Simulation summary

magnesium indium selenide (MgIn2Se4) (R-3m, rhombohedral) by M06-SX => theoretical band gap 1.6 eV
AlBN2 (Cm), +1% biaxial strain in the (010) plane by optB88-vdW => theoretical band gap 2.2 eV